First-principles data

Ge3N4 in P31c, C substituting for N (site 3 of 4), 1 in 16 / LDA (remark: doubtful) / net spin magnetization integrated over the cell 0.333 μ_B / largest local spin magnetic moment μ_spin 0.083 μ_B
CdBeSeTe in P3m1, Bi substituting for Se, 1 in 9 / r2SCAN (remark: doubtful) / net spin magnetization integrated over the cell 1 μ_B
W2Mo3S3Se7 in Cm, neutral point defect Va(W) (next to 3 S and 3 Se), 30-atom host supercell / PBEsol / net spin magnetization integrated over the cell 0.000 μ_B / largest local spin magnetic moment μ_spin 0.000 μ_B
GeSiO4 in I-4, Ga substituting for Ge, 1 in 5 / PBEsol / net spin magnetization integrated over the cell 1 μ_B / largest local spin magnetic moment μ_spin 0.149 μ_B
InGa3Se4 in P3m1, point defect Sn(Ga) (site 3 of 3), Sn doping level: 8.33% / PBE+D3(BJ) (remark: doubtful) / net spin magnetization integrated over the cell 0.209 μ_B / largest local spin magnetic moment μ_spin 0.026 μ_B
Mg2Pd3O8 in P6_3mc, neutral point defect Va(Mg) (6-fold site), 26-atom host supercell / revPBE / net spin magnetization integrated over the cell 2.001 μ_B / largest local spin magnetic moment μ_spin 0.158 μ_B
WMoSe2Te2 in P-6m2, neutral point defect Va(W), 24-atom host supercell / PBE (remark: doubtful: the moment doesn't fit the electron count, so bands are partly filled on this k-mesh) / net spin magnetization integrated over the cell 1.091 μ_B / largest local spin magnetic moment μ_spin 0.294 μ_B
C15 TaCo2 in Fd-3m, point defect Zr(Ta), site fraction 1/8 / PBE (remark: doubtful) / net spin magnetization integrated over the cell 5.742 μ_B
SnGe2N4 in P2_1/m, point defect Ga(Ge) (site 1 of 2), site fraction 1/12 / PBE (remark: doubtful) / net spin magnetization integrated over the cell 0.186 μ_B / largest local spin magnetic moment μ_spin 0.164 μ_B
cubic perovskite KNiF3 in Pm-3m, O substituting for F, 16.7% O / r2SCAN (remark: not the ground state) / net spin magnetization integrated over the cell 4.999 μ_B / largest local spin magnetic moment μ_spin 1.948 μ_B
Cs2CdPbF6 in Fm-3m, neutral point defect Va(Cs), 40-atom host supercell / r2SCAN / net spin magnetization integrated over the cell 1 μ_B / largest local spin magnetic moment μ_spin 0.051 μ_B
α-quartz GeO2 in P3221, N substituting for O, 16.7% N / PBEsol / net spin magnetization integrated over the cell 1 μ_B
B1 CaS, neutral point defect Va(Ca), 32-atom host supercell / RPBE (remark: doubtful: the moment doesn't fit the electron count, so bands are partly filled on this k-mesh) / net spin magnetization integrated over the cell 1.363 μ_B / largest local spin magnetic moment μ_spin 0.157 μ_B
TiWN2 in Pmm2, neutral point defect Ti(W), 32-atom host supercell / mBJ (remark: doubtful) / net spin magnetization integrated over the cell 0.438 μ_B / largest local spin magnetic moment μ_spin 0.200 μ_B
KLaTi2O6 in P4/mmm, neutral point defect Va(K), 40-atom host supercell / vdW-DF (remark: doubtful) / net spin magnetization integrated over the cell 0.000 μ_B / largest local spin magnetic moment μ_spin 0.000 μ_B
Mo2SeTe3 in P3m1, neutral point defect Va(Te) (site 2 of 3), 24-atom host supercell / rev-vdW-DF2 (remark: doubtful) / net spin magnetization integrated over the cell 0.121 μ_B / largest local spin magnetic moment μ_spin 0.039 μ_B
Ga4Se3S in Imm2, neutral point defect Va(Ga) (site 1 of 4), 32-atom host supercell / optB88-vdW (remark: doubtful: the moment doesn't fit the electron count, so bands are partly filled on this k-mesh) / net spin magnetization integrated over the cell 0.578 μ_B / largest local spin magnetic moment μ_spin 0.194 μ_B
willemite-II Si3N4 in I-43d, neutral point defect Va(Si), 28-atom host supercell / PBEsol / net spin magnetization integrated over the cell 4 μ_B / largest local spin magnetic moment μ_spin 0.435 μ_B
MgZnO2 in Pmmn, point defect Na(Mg) (site 2 of 2), Na doping level: 12.5% / r2SCAN / net spin magnetization integrated over the cell 1.001 μ_B / largest local spin magnetic moment μ_spin 0.082 μ_B
SiGe in P-6m2, point defect Fe(Si), site fraction 1/18 / RPBE / net spin magnetization integrated over the cell 1.915 μ_B / largest local spin magnetic moment μ_spin 2.041 μ_B
NiCO3 in R-3c, neutral H interstitial, 40-atom cell / r2SCAN (remark: doubtful) / net spin magnetization integrated over the cell 0.024 μ_B / largest local spin magnetic moment μ_spin 1.634 μ_B
K5Cl3Br2 in R-3m, Sr substituting for K (site 3 of 3), 20% Sr / PBE+D2 (remark: doubtful: the moment doesn't fit the electron count, so bands are partly filled on this k-mesh) / net spin magnetization integrated over the cell 0.611 μ_B / largest local spin magnetic moment μ_spin 0.067 μ_B
BAl3P2As2 in P3m1, neutral point defect Va(P) (next to 4 Al), 32-atom host supercell / r2SCAN (remark: doubtful: the moment doesn't fit the electron count, so bands are partly filled on this k-mesh) / net spin magnetization integrated over the cell 0.890 μ_B / largest local spin magnetic moment μ_spin 0.059 μ_B
AlF3 in Pm-3m, neutral point defect Va(F), 32-atom host supercell / BLYP / net spin magnetization integrated over the cell 1 μ_B / largest local spin magnetic moment μ_spin 0.344 μ_B
W3MoO12 in Cm, point defect N(O) (site 6 of 7), N doping level: 4.17% / PBEsol / net spin magnetization integrated over the cell 1 μ_B / largest local spin magnetic moment μ_spin 0.408 μ_B
Al2PAs in Pmn2_1, neutral point defect Va(Al) (next to 3 As and 1 P), 32-atom host supercell / PBEsol+D3(BJ) (remark: doubtful: the moment doesn't fit the electron count, so bands are partly filled on this k-mesh) / net spin magnetization integrated over the cell 1.667 μ_B / largest local spin magnetic moment μ_spin 0.120 μ_B
Sc3Al2GaN6 in R3, neutral point defect Va(Sc), 24-atom host supercell / r2SCAN / net spin magnetization integrated over the cell 3 μ_B / largest local spin magnetic moment μ_spin 0.601 μ_B
MnS in R-3m, neutral S vacancy, 28-atom cell / PBEsol / net spin magnetization integrated over the cell 0.000 μ_B / largest local spin magnetic moment μ_spin 3.940 μ_B
CsAuTe in Pmma, point defect Sb(Te), doped at 1 in 8, biaxially strained by -2.4% in the (001) plane / PBEsol / net spin magnetization integrated over the cell 0.965 μ_B / largest local spin magnetic moment μ_spin 0.177 μ_B
Zn2SiO4 phase II, neutral point defect Li(i), 28-atom host supercell / HSEsol (remark: doubtful) / net spin magnetization integrated over the cell 0.484 μ_B / largest local spin magnetic moment μ_spin 0.016 μ_B
Sn2S3Se in Imm2, point defect As(S) (site 2 of 3), site fraction 1/12 / PBEsol (remark: doubtful) / net spin magnetization integrated over the cell 0.329 μ_B / largest local spin magnetic moment μ_spin 0.068 μ_B
In5PAs3Sb in Cm, neutral point defect Va(As) (site 2 of 3), 30-atom host supercell / mBJ (remark: doubtful) / net spin magnetization integrated over the cell 0.250 μ_B / largest local spin magnetic moment μ_spin 0.027 μ_B